First-principles data

Compound; Symmetry; Case; Functional; Strain energy E_s [meV/atom]; Direction-averaged in-plane stress σ_ip (positive for tension) [GPa]
MoN; P63/mmc, No. 194; -1% biaxial strain in the (0001) plane; MACE-MPA-0 (machine-learned potential); 5.201; -8.625
SiGeC14; Imm2, No. 44; +1.5% biaxial strain in the (100) plane; GFN1-xTB (tight binding); 8.419; 12.31
BaPbSn2O6; Amm2, No. 38; +3% biaxial strain in the (001) plane; SevenNet-l3i5 (machine-learned potential); 20.64; 7.237
Ag5CuSn2; Pmm2; -1% biaxial strain in the (100) plane; PET-OMAD-S (machine-learned potential); 1.065; -1.101